Compound & Symmetry & Functional & E_form [eV per atom] & measured \\
\hline
Mo13N24 & P-6m2 & r2SCAN & -0.4 & - \\
BiSbTe & Pnma & r2SCAN+rVV10 & -0.1 & - \\
InAs3O6 & P2_1 & r2SCAN & -1.3 & - \\
MgAlSnN3 & Cc & HSE06 & -0.7 & - \\
Li2CdSiO4 & I-42m & r2SCAN & -2.4 & - \\
Pd6Ga2B & Fm-3m & PBEsol & -0.5 & - \\
TlSrPb2SnV3O12 & P-1 & HSE06 & -2.1 & - \\
La2Th & Immm & r2SCAN+rVV10 & 0.0 & - \\
NbWC & P3m1 & r2SCAN & -0.3 & - \\
NaAg2Mg2Ga3S8 & P2 & HSE06 & -1.0 & - \\
Ca2RhNbO6 & P2_1/c & HSE06 & -2.5 & - \\
Rh4AuSb12 & Im-3 & r2SCAN & -0.3 & - \\
PbF3 & P4_2/mcm & HSE06+D3 & -2.1 & - \\
Sc2O2S & P6_3/mmc & r2SCAN & -3.3 & formation enthalpy = -1828 kJ/mol (hexagonal, 298 K) \\
HfSn3O8 & Pmmm & r2SCAN & -2.3 & - \\
K2CuAs & Cmcm & HSE06 & -0.4 & - \\
Lu3AlC3 & Pnma & r2SCANh & -0.5 & - \\
La3Sc2AsS6 & Cmc21 & r2SCAN+rVV10 & -2.2 & - \\
Ni2PtGa3 & P2_12_12_1 & r2SCAN & -0.5 & - \\
Sr8Ca7PdO16 & Cmcm & r2SCAN & -2.8 & - \\
Sc2Zr3ZnSb3 & P6_3/mcm & r2SCAN+rVV10 & -0.8 & - \\
NbW3Mo2 & Imma & r2SCAN & -0.1 & - \\
La2RuPtAl2 & Pmc2_1 & r2SCAN & -0.8 & - \\
BaPtTeO6 & P312 & HSE06 & -1.4 & - \\